DFT results

Task: estimate the PBEsol on HSE06 geometries result for As in an interstitial position in diamond cubic silicon (space group No. 227) (charge 0, spin 1/2, about Cs symmetry, nucleus: Si with 1 As at 2.27 Å and 3 Si at 2.28 to 2.37 Å, 2.27 Å from the atom with the most spin).
Answer: atomic spin population (Voronoi partitioning) 0.062 electrons

Task: estimate the HSE06 on r²SCAN+rVV10 geometries result for (In, Ta) co-doped TiO2 in the α-PbO2 structure (4 In and 4 Ta on Ti sites per 8 f.u.) (lowest arrangement found, stress-free, space group P2/c) (remark: not checked against measurements; the α-PbO2-type cell's phonons weren't tested).
Answer: calculated E_g 5.5 eV

Task: estimate the ωB97M-V//ωB97X-D3(BJ) result for the gas-phase dissociation RuOF3⁺ → RuOF2⁺ + F (remark: not checked against measurements; a ground state's spin is unsure).
Answer: dissociation energy at 0 K 2.65 eV

Q: What does HSE06 hybrid DFT give for Br migration by the interstitial mechanism in diamond-cubic Ge (space group Fd-3m) (path: the lowest for long-range travel, charge +1) (remark: the same calculation in r2SCAN missed its lab check)?
A: The lowest principal component of the activation elastic dipole tensor, transition state minus the orientation average of the ground state (positive if the crystal expands) is -3.1 eV, the middle principal value of the elastic dipole difference between the transition state and the orientational average of the ground state, positive for expansion is -0.6 eV and the largest principal value of the saddle-point elastic dipole tensor relative to the orientationally averaged ground-state dipole tensor (positive for lattice expansion) is 9.7 eV.

Task: estimate the DFT (PBEsol) result for Nb2SnC MAX phase (space group P63/mmc) (remark: not checked against measurements).
Answer: square of the intraband plasma energy along the a axis 37.0 eV² and ħ²ω_p² (Drude, E ∥ c) 18.2 eV²

Task: estimate the transition-state theory on rev-vdW-DF2//r²SCAN+rVV10 result for the reaction O-H* + HfCp(NMe2)3 → O-Hf(C5H5)(NMe2)2* + HNMe2 (HfCp(NMe2)3 = (cyclopentadienyl)tris(dimethylamido)hafnium) at a full inhibitor layer of methanethiol (bound by MeSH + OH* → CH3S* + H2O; 3.3 per nm²), less one molecule per cell, on amorphous HfO2 surface with an OH density of 6.7 nm⁻² (1.19 nm² cell, gas at 10 Pa) (remark: not checked against measurements; a spectator ligand has slipped on or left its metal; one patch of a glass that a learned potential made; with estimated vibrations).
Answer: log10 of the reverse rate constant in s⁻¹ at 250 °C 11.6

Task: estimate the rev-vdW-DF2//r²SCAN+rVV10 result for the etch reaction ZnO(s) + 2 Htfac(g) → Zn(tfac)2(g) + H2O(g) (tfac = trifluoroacetylacetonate) of bulk ZnO (space group P63mc) (remark: only r2SCAN+rVV10 has a lab check's verdict).
Answer: ΔE_overall per atom removed 0.24 eV

Q: What does transition-state theory on PBEsol with r²SCAN+rVV10's prefactor give for a single Ru adatom on one layer of pseudomorphic Pt on Ru(0001) (remark: not checked against measurements; the added element's arrangement is assumed; only a scale, as the barrier is under 3 kT)?
A: The k_hop per path along the easiest direction (T = 400 °C) is 1.3e+11 s⁻¹.

Task: estimate the r2SCAN meta-GGA result for P in an interstitial position in ruthenium aluminide (space group No. 221) (under 1 bar each of PH3 and H2, if no compound forms) (remark: not checked against measurements).
Answer: log₁₀ c_eq (dissolved P atoms per host atom, T = 100 °C) -36.6, log₁₀ c_eq (dissolved P atoms per host atom, T = 400 °C) -20.1 and log₁₀ c_eq (dissolved P atoms per host atom, T = 800 °C) -12.3

Task: estimate the HSE06 on r²SCAN geometries result for an O atom (bonded to 2 In and 1 Ga; 2.60 Å from the defect) at an O vacancy holding one H (charge +1; as H on metal; the missing O was bonded to 2 In and 2 Ga; nearest metals In at 2.2 Å, Ga at 2.4 Å, Ga at 2.4 Å, In at 2.8 Å and Ga at 3.4 Å) in amorphous In-Ga oxide (In:Ga = 1:1) (remark: such values missed their lab check; a learned potential made the glass).
Answer: electric quadrupole coupling constant C_Q of the O-17 nucleus 5.92 MHz

Task: estimate the LAK on r²SCAN geometries result for an O atom (bonded to 4 In; 3.93 Å from the defect) at interstitial H (charge -1; as a hydroxyl; nearest metals In at 2.6 Å, In at 2.7 Å, In at 2.8 Å, In at 2.9 Å and In at 3.0 Å) in In2O3 (amorphous) (remark: such values missed their lab check; a learned potential made the glass; metals trap two of the electrons, and in HSE06 such forms are almost never as stable as charge +1; includes a lasting rearrangement of the glass).
Answer: electric quadrupole coupling constant C_Q of the O-17 nucleus 2.53 MHz

Q: What does harmonic transition-state theory on RPBE//rev-vdW-DF2 give for the reaction SiH3Cl* → SiH3* + Cl* on Si-terminated tetragonal MoSi2(112) precovered with 16.9 Si per nm² (1.24 nm² cell) (remark: the layer has a lower arrangement that the search missed; the surface itself rearranges; counts from the reactant's rearranged layer)?
A: The log10 of the reactive sticking coefficient at 300 °C is -11.7.

Q: What does B2GP-PLYP-D3(BJ)//ωB97X-D3(BJ) give for gaseous BMe2 (name: dimethylboron)?
A: The adiabatic ionization energy is 5.99 eV.

Task: estimate the collision-limit rate theory on ωB97M-V//ωB97X-D3(BJ) result for the vapor-phase conversion of TaBr5 and AlCl3 into TaBr4Cl and AlBrCl2 by exchange of ligands (remark: not checked against measurements; no saddle was found, and the real rate may be far lower).
Answer: log10 of an upper bound on the high-pressure-limit rate coefficient in cm³ molecule⁻¹ s⁻¹ at 100 °C -9.7, log10 of an upper bound on the high-pressure-limit rate coefficient in cm³ molecule⁻¹ s⁻¹ at 200 °C -9.6, log10 of an upper bound on the high-pressure-limit rate coefficient in cm³ molecule⁻¹ s⁻¹ at 300 °C -9.6 and log10 of an upper bound on the high-pressure-limit rate coefficient in cm³ molecule⁻¹ s⁻¹ at 400 °C -9.6

Task: estimate the r2SCAN meta-GGA result for heavily doped GaAs (F-43m) with 3.7% substitution of As by C ([C] = 8.1×10²⁰ cm⁻³) (periodic array of neutral dopants, at the undoped r2SCAN lattice, no spin-orbit coupling) (remark: not checked against measurements).
Answer: impurity scattering potential for holes (rms matrix element times cell volume) at q = 0.64 Å⁻¹ and 0.34 eV from the valence band edge 12 eV Å³

Q: What does rev-vdW-DF2 give for the reaction Al(CH3)I2* → Al(CH3)I* + I* on Mo(111) (remark: this method puts whole depositions too far uphill)?
A: The reaction energy relative to isolated adsorbed species, without coadsorbate interactions is -0.56 eV.

Task: estimate the HSE06 hybrid DFT result for a Zn-on-Ga antisite adjacent to a Zn-on-Ga antisite in IGZO (space group No. 10) (with its cations ordered, in its lowest form at each charge) (remark: not checked against measurements).
Answer: V_rel (q = -1, E_F = VBM) 6.0 Å3 and relaxation volume for q = -1, E_F at the CBM 2.3 Å3

Task: estimate the ωB97M-V//ωB97X-D3(BJ) result for gaseous GeI3 (name: triiodogermyl radical).
Answer: I 5p character of the added electron's orbital in the geometry-optimised anion 60 %, Ge 4p character of the added electron's orbital in the geometry-optimised anion 20 %, Ge 4s character of the added electron's orbital in the geometry-optimised anion 19 % and RMS radius of the excess-electron orbital in the relaxed anion 2.5 Å

Q: What does r²SCAN-D4//PBE0-D3(BJ) give for the gas-phase reaction MoEt6 + H2O → MoEt5(OH) + C2H6 (remark: not checked against measurements; the barrier from the reactants' complex may be much higher)?
A: The Δ‡H (one step, 298 K, from separated reactants) is 54.3 kJ mol⁻¹.

Q: What does DFT (PBEsol) give for a 4-atom cluster of tantalum on an α-cristobalite SiO2(101) slab terminated with 4.9 single silanols nm⁻² (lowest form found, unreacted with the surface) (remark: the same calculation in r2SCAN+rVV10 missed its lab check; rests on an intact structure that is metastable against reacting with the surface)?
A: The formation energy per atom relative to the bulk metal is 3.50 eV, the binding energy per atom relative to free atoms (positive = bound) is 5.44 eV and the binding energy relative to separate adsorbed clusters of 2 and 2 atoms (positive if bound) is 6.30 eV.

Q: What does r²SCAN+rVV10 with HSE06 band edges give for a Zr substitutional on Ge in ordered GeSe0.75S0.25 (space group No. 2) (an ordered alloy, on the 2i site with 1 S + 2 Se neighbours at a mean 2.53 Å, with the pure elements as reservoirs) (remark: a lower state may be missing; not checked against measurements)?
A: The formation energy with the Fermi level at midgap is -1.78 eV and the equilibrium charge state for a mid-gap Fermi level is 1 e.

Q: What does RPBE//rev-vdW-DF2 give for the reaction AlI3* + RhCl3* → AlClI3* + RhCl2* on the Al/Rh-terminated RhAl(110) surface (remark: close to its periodic image, so may depend on the cell's size; further bonds break past the saddle)?
A: The activation energy E_a (reference: reactants adsorbed separately) is 0.58 eV.

Q: What does r²SCAN+rVV10 give for O(ads) on bare TaC(100), atomic adsorption (coverage 0.78 per nm²) (remark: a bond of the surface opens)?
A: The closest bonding distance of adsorbate O to surface Ta is 1.73 Å.

Task: estimate the HSE06 hybrid DFT result for wurtzite GaN with Mg on 25% of the cation sites and W on 8.33% of the cation sites (stress-free, one quasi-random Ga32Mg12W4N48 cell) (remark: this method missed its lab check).
Answer: calculated E_g (counting any defect levels) 1.8 eV